Compound  Space group  System  Theory  Volume per atom [A^3/atom]
PbSnSeTe  P4/mmm  at 3 GPa  LDA  27.6